{"compound": "BiSbTe₃", "space_group": "#11", "method": "optB86b-vdW", "remark": "doubtful: it includes the strain energy of another functional's geometry", "energy of formation [eV per atom]": -0.13}
{"compound": "Sn₃Ge₅", "space_group": "#38", "method": "PBEsol", "energy of formation [eV per atom]": 0.06}
{"compound": "Ag₄PtPdY₆", "space_group": "#139", "method": "PBEsol", "energy of formation [eV per atom]": -0.57}
{"compound": "V2PdC", "space_group": "R3m", "method": "PET-OMat-S (machine-learned potential)", "energy of formation [eV per atom]": -0.46}
{"compound": "PbAlMn", "space_group": "#62", "method": "HSE06", "energy of formation [eV per atom]": 0.17}
{"compound": "SnGeSi", "space_group": "#44", "method": "PET-OMat-S (machine-learned potential)", "remark": "doubtful", "energy of formation [eV per atom]": 0.33}
{"compound": "InPd₂Zn", "space_group": "#123", "method": "PBEsol", "energy of formation [eV per atom]": -0.51}
{"compound": "CsRbZn2I6", "space_group": "Cm", "method": "SevenNet-l3i5 (machine-learned potential)", "energy of formation [eV per atom]": -1.12}